{"formula": "monoclinic Na5TlCo2Hf2V6O24", "sg": "C2/c", "xc": "r²SCAN", "overpotential of oxygen evolution [V]": 0.44, "free energy of the step from OH to O [eV]": 1.67, "free energy of adsorbed OH [eV]": 1.14, "distance from 1.6 eV of the free energy of the step from OH to O [eV]": 0.07}
{"formula": "tetragonal Ba6Mg2MnHfMo2O18", "sg": "I4/mmm", "xc": "r²SCAN+U", "overpotential of oxygen evolution [V]": 0.63, "free energy of the step from OH to O [eV]": 1.76, "free energy of adsorbed OH [eV]": 1.68, "distance from 1.6 eV of the free energy of the step from OH to O [eV]": 0.16}
{"formula": "orthorhombic CoMnSiO4", "sg": "Pnma", "xc": "r²SCAN+U", "overpotential of oxygen evolution [V]": 0.67, "free energy of the step from OH to O [eV]": 1.90, "free energy of adsorbed OH [eV]": 0.40, "distance from 1.6 eV of the free energy of the step from OH to O [eV]": 0.30}